{"compound": "monoclinic La2SiO5 (010) covered by hexagonal Ta3AlC2 (0001)", "method": "r²SCAN+rVV10 with HSE06 band edges", "remark": "this method failed a lab check: a barrier's change between two metals on one substrate", "electron barrier [eV]": 2.11, "hole barrier [eV]": 4.13}
{"compound": "Ag (001) deposited on V2O5 (001)", "method": "r²SCAN+rVV10", "spacing [Å]": 1.72}
{"compound": "Se substituting for Si at the TiN(001)/Si(001) interface", "system": "0.67·10¹⁴ at./cm²", "method": "r²SCAN", "remark": "an idealized interface; this method failed its lab check", "segregation energy (from the interior of Si) [eV]": -2.73, "shift of the electron barrier (doped less clean) [eV]": 0.02}
{"compound": "film of cubic InAs (110) on tetragonal CdZnTe2 (112) [zincblende (110)]", "method": "r²SCAN+rVV10", "work of separation [J/m²]": 1.04, "shortest distance across [Å]": 2.44, "interface dipole [eV]": -0.07}
{"compound": "Pm-3m ZrRh3(110) on P21/c Sr2B2O5(001)", "method": "r²SCAN+rVV10", "shortest distance across [Å]": 2.18, "interface dipole [eV]": 2.11}
{"compound": "Ag (111) deposited on corundum-type Al2O3 (11−20)", "method": "r²SCAN+rVV10 with HSE06 band edges", "electron barrier [eV]": 3.02, "expt.": "Ag on Al2O3: Schottky barrier for electrons 2.71 eV (film, 77 K, 2.5 nm thermally grown AlOx tunnel barrier, Fowler-Nordheim tunnelling onset)"}
{"compound": "NbCr2 on c-BN(110)", "method": "r²SCAN with HSE06 band edges", "remark": "this method failed its lab check", "electron barrier [eV]": 2.81, "hole barrier [eV]": 2.97}
{"compound": "1L-MoO3/1L-GaSe", "method": "r²SCAN+rVV10 with HSE06 band edges", "remark": "unreliable, as it has next to no gap", "electron barrier from the lower sheet into the upper [eV]": -2.316}
{"compound": "junction between InAlN (6.25% In) and AlGaN (18.75% Al), (0001) orientation, at the in-plane lattice constant of AlN", "method": "HSE06 with spin–orbit coupling", "remark": "this method failed a lab check: barrier for holes", "hole barrier from the first layer into the second [eV]": -0.549}
{"compound": "P63/mmc Ru(0001) on Pm-3m VTc(111)", "method": "r²SCAN+rVV10", "work of separation [J/m²]": 5.17, "shortest distance across [Å]": 2.25, "contact potential [eV]": 1.03}
{"compound": "Ge_Ga at the Pd(001)/GaN(0001) interface", "system": "1.42·10¹⁴ at./cm²", "method": "HSE", "remark": "a coarse k-mesh; a lone dopant may differ; an idealized interface; the same calculation in r2SCAN failed its lab check on Si and Ge", "shift of the electron barrier (doped less clean) [eV]": -0.10}
{"compound": "Zr2Ag on InAs(001)", "method": "r²SCAN with HSE06 band edges", "remark": "this method failed its lab check", "electron barrier [eV]": -0.45, "hole barrier [eV]": 0.70}